Simulation summary

We ran r2SCAN+SOC on a neutral As vacancy (site 1 of 3) in Ga8As3Sb5 (P1) (32-atom cell, from the pure elements) (remark: doubtful: it includes the strain energy of another functional's geometry) and found that its formation energy is 3.04 eV.

We ran optPBE-vdW on a neutral vacancy on the O sublattice (site 2 of 2) in SrCaCr$_{2}$O$_{8}$ (strontium calcium chromium oxide) (No. 119) (36-atom simulation cell, with respect to the elemental phases) (remark: doubtful: it includes the strain energy of another functional's geometry) and found that its formation energy is 4.31 eV.

When a neutral B interstitial in Sr3Mg2In9 (C2/m) (28-atom cell, from the pure elements) is calculated with hybrid DFT (HSE06) (remark: doubtful: it includes the strain energy of another functional's geometry), the formation energy is 1.98 eV.

When a neutral vacancy on the La sublattice in LaRh$_{2}$GaGe (lanthanum rhodium gallium germanide) (No. 107) (25-atom simulation cell, with respect to the elemental phases) is calculated with r2SCAN+SOC (remark: doubtful: it includes the strain energy of another functional's geometry), the formation energy is 4.19 eV.

When a neutral O vacancy (site 5 of 6) in MgCdZn4O6 (Pm) (24-atom cell, from the pure elements) is calculated with DFT (r2SCAN), the formation energy is 4.67 eV.

We ran hybrid DFT (HSE06) on a neutral vacancy on the Pd sublattice (next to 2 Se and 4 Te) in Pd$_{2}$Te$_{3}$Se (No. 4) (24-atom simulation cell, with respect to the elemental phases) (remark: doubtful: it includes the strain energy of another functional's geometry) and found that its formation energy is 0.83 eV.

We ran r2SCAN+D4 on a neutral vacancy on the Ga sublattice (site 1 of 3) in GaS (gallium sulfide) (No. 12) (36-site supercell, μ_S at the S-rich limit) and found that its formation energy is 1.87 eV.

When a neutral vacancy on the Fe sublattice in CrFe$_{4}$Rh intermetallic (No. 216) (24-atom simulation cell, with respect to the elemental phases) is calculated with DFT-LDA (remark: doubtful: it includes the strain energy of another functional's geometry), the formation energy is 1.91 eV.

When a neutral vacancy on the Pd sublattice in LaPdMnGe$_{2}$ (lanthanum palladium manganese germanide) (No. 119) (25-atom simulation cell, with respect to the elemental phases) is calculated with DFT (PBEsol), the formation energy is 1.98 eV.

We ran rMS-RPBEl on a neutral vacancy on the S sublattice (site 1 of 4) in Zr$_{2}$NbMoS$_{8}$ (zirconium niobium molybdenum sulfide) (No. 44) (24-atom simulation cell, with respect to the elemental phases) (remark: doubtful: it includes the strain energy of another functional's geometry) and found that its formation energy is 2.32 eV.

We ran hybrid DFT (HSE06) on a neutral Bi-on-Sc antisite (site 3 of 3) in Sc4BiSe3 (Pmmm) (32-atom cell, from the pure elements) (remark: doubtful: it includes the strain energy of another functional's geometry) and found that its formation energy is 3.96 eV.

We ran DFT-LDA on a neutral vacancy on the Sn sublattice (next to 4 Sn) in Sn$_{3}$Si$_{5}$ (tin silicide) (No. 156) (32-site supercell, μ_Sn at the Sn-rich limit) (remark: doubtful: it includes the strain energy of another functional's geometry) and found that its formation energy is 0.69 eV.

When a neutral interstitial Li atom in CsMnO$_{6}$At (No. 149) (27-atom simulation cell, with respect to the elemental phases) is calculated with SOGGA, the formation energy is -1.71 eV.

When a neutral vacancy on the Sc sublattice (4-fold site) in Sc$_{5}$Se$_{4}$ (scandium selenide) (No. 87) (27-site supercell, μ_Sc at the Sc-rich limit) is calculated with PET-OMat-S (machine-learned potential), the formation energy is 0.56 eV.

We ran rVV10 on a neutral vacancy on the Se sublattice (site 6 of 8) in Hf$_{2}$ZrTiSe$_{8}$ (hafnium zirconium titanium selenide) (No. 156) (36-atom simulation cell, with respect to the elemental phases) and found that its formation energy is 3.47 eV.

We ran DFT (r2SCAN) on a neutral Se-on-Na antisite (site 1 of 4) in Na$_{4}$MgSi$_{2}$Se$_{6}$ (No. 5) (26-atom simulation cell, with respect to the elemental phases) and found that its formation energy is 4.05 eV.